Calculated properties

Within r2SCAN+rVV10 on r2SCAN geometries, cleavage on the (211) plane of BaF<sub>2</sub> in Fm-3m (cubic fluorite lattice, fracture between atomic layers initially separated by 1.26 Å, both terminating layers containing barium and fluorine) (remark: not checked against measurements; the clean faces are a reconstruction, which may need heat to form) is found to have a relaxed work of separation (both faces together, in the 1×1 cell) of 1.278 J/m².
Cleavage on the (010) plane of TiSi<sub>2</sub> in Cmcm (C49, lattice axes ordered a < c < b, fracture plane in a 1.57 Å gap between atomic planes, Si in the outer layer of each face) was studied in r2SCAN meta-GGA (remark: not checked against measurements), where its relaxed work of separation (both faces together, in the 1×1 cell) equals 3.62 J/m², its rigid work of separation (both faces together, unrelaxed) equals 3.70 J/m², its peak traction (in rigid separation) equals 28.8 GPa, its opening at the peak traction equals 0.55 Å and its rigid work of separation per broken bond equals 0.48 eV.
Within r2SCAN meta-GGA, cleavage through a sheet of Au on Ru sites in the (0001) plane of Ru in P6<sub>3</sub>/mmc (Γ_Au = 3.95 nm⁻² (1 per 4 primitive 2D cells), cell charge q = 0, cleaved between atomic planes spaced by 2.13 Å) (remark: not checked against measurements) is found to have a relaxed work of separation (both faces together) of 4.64 J/m².
Within r2SCAN+rVV10 on r2SCAN geometries, cleavage on the (100) plane of BeTe in F-43m (cleaved with a step, in-plane cell dimensions 5.66 × 5.66 Å) (remark: not checked against measurements; the clean faces are a reconstruction, which may need heat to form; may depend on the slab's thickness) is found to have a relaxed work of separation (both faces together, for the lowest structure found in r2SCAN) of 1.763 J/m².
Within r2SCAN+rVV10 on r2SCAN geometries, cleavage on the (211) plane of CoAl in Pm-3m (with a stepped cut in a cell of 4.88 × 7.98 Å) (remark: not checked against measurements) is found to have a relaxed work of separation (both faces together, for the lowest structure found in r2SCAN) of 6.26 J/m².
Cleavage on the (211) plane of ScN in Fm-3m (cleaved with a step, in-plane cell dimensions 6.36 × 7.79 Å) was studied in PBEsol on rescaled r2SCAN geometries (remark: not checked against measurements; may depend on the slab's thickness), where its relaxed work of separation (both faces together, for the lowest structure found in r2SCAN) equals 5.59 J/m².
Within r2SCAN meta-GGA, cleavage on the (10-11) plane of TaN in P-6m2 (WC-type, cleaved between atomic layers 1.59 Å apart to give Ta- and N-terminated surfaces) (remark: not checked against measurements; r2SCAN probably overstates the clean faces' magnetism) is found to have a relaxed work of separation (both faces together, in the 1×1 cell) of 6.52 J/m², a rigid work of separation (both faces together, unrelaxed) of 6.92 J/m², a peak traction (in rigid separation) of 61.9 GPa, an opening at the peak traction of 0.54 Å and a rigid work of separation per broken bond of 1.63 eV.
Within PBEsol on rescaled r2SCAN geometries, cleavage on the (100) plane of Ge in Fd-3m (cut across the 1.42 Å interlayer gap) (remark: not checked against measurements; may be of another magnetic state) is found to have a relaxed work of separation (both faces together, in the 1×1 cell) of 3.01 J/m², a rigid work of separation (both faces together, unrelaxed) of 3.25 J/m² and a peak traction (in rigid separation, estimated at r2SCAN's peak opening) of 21.2 GPa.